At the DFT-PBEsol level, RbLaAu4O8 (rubidium lanthanum gold oxide) (I-4) shows an enthalpy of formation of -1.08 eV/atom.
According to SCAN, CaAl2ZrO6 (calcium aluminum zirconium oxide) (R32) has an enthalpy of formation of -3.46 eV/atom.
At the DFT-PBEsol level, V3Ti2Ge3 (vanadium titanium germanide) (P63/mcm) shows an enthalpy of formation of -0.43 eV/atom.
At the AM05 level, CoSb6Te2 (P-62m) (remark: doubtful: it includes the strain energy of another functional's geometry) shows an enthalpy of formation of 0.19 eV/atom.
At the DFT-r2SCAN level, ordered Ge0.125Si0.875 (Cm) (relaxed from the Cm phase) (remark: doubtful: it includes the strain energy of another functional's geometry) shows an enthalpy of formation of 0.01 eV/atom.
According to PBE+U, Na3Cr4Co5O16 (P1) has an enthalpy of formation of -1.75 eV/atom.
At the PET-OMAD-S (machine-learned potential) level, Li2BC2 (I4/mmm) shows an enthalpy of formation of 0.77 eV/atom.
According to PBE+D3(BJ), ordered W0.5Mo0.5Te2 (P21/m) has an enthalpy of formation of -0.16 eV/atom.
According to DFT-PBE, SiC (P3m1) has an enthalpy of formation of 0.46 eV/atom. Experiment gives SiC (phase not stated) a formation enthalpy of -65 kJ/mol (298 K).
At the PBE+U level, MnCuO2F2 (P21/c) shows an enthalpy of formation of -1.74 eV/atom.
According to PBEsol+D3(BJ), Ge3Si3N8 (R3) (remark: doubtful: it includes the strain energy of another functional's geometry) has an enthalpy of formation of -0.67 eV/atom.
According to DFT (LDA), a sheet of VSeTe (remark: doubtful: it includes the strain energy of another functional's geometry) has an enthalpy of formation of -0.48 eV/atom.
According to MACE-MPA-0 (machine-learned potential), ordered Ga1.5Al0.5O3 (R-3) has an enthalpy of formation of -2.28 eV/atom.
According to RPBE, Sn6GeC9 (R3m) has an enthalpy of formation of 1.06 eV/atom.
At the PBE+D3 level, Ag2PbSnSe4 (I-4) (remark: doubtful: it includes the strain energy of another functional's geometry) shows an enthalpy of formation of -0.27 eV/atom.
According to PET-OMat-S (machine-learned potential), Pt6GeSi2 (P-62m) has an enthalpy of formation of -0.52 eV/atom.
According to DFT (LDA), PtO (P42/mmc) (remark: doubtful: it includes the strain energy of another functional's geometry) has an enthalpy of formation of -0.49 eV/atom. Experiment gives it a formation enthalpy of -71.2 kJ/mol (298 K).
According to DFT (LDA), TaRuAgCo intermetallic (Pmmm) has an enthalpy of formation of 0.03 eV/atom.
According to PW91, BaHg2P2 (barium mercury phosphide) (I4/mmm) has an enthalpy of formation of -0.59 eV/atom.
According to DFT-PBEsol, ScAl2BiO6 (R3) has an enthalpy of formation of -2.75 eV/atom.
According to DFT-PBEsol, ordered Sc0.5Al0.5N (I41/amd) has an enthalpy of formation of -1.62 eV/atom.
According to DFT (LDA), ordered Sr0.5Ca0.5O (Pnma) has an enthalpy of formation of -3.28 eV/atom.
At the DFT (LDA) level, YInF6 (P4/mmm) shows an enthalpy of formation of -3.47 eV/atom.
According to DFT-PBE, AlCu intermetallic (Pm-3m) (remark: doubtful: it includes the strain energy of another functional's geometry) has an enthalpy of formation of -0.15 eV/atom. When AlCu (η2, C2/m) is measured, the formation enthalpy is -0.207 eV/atom.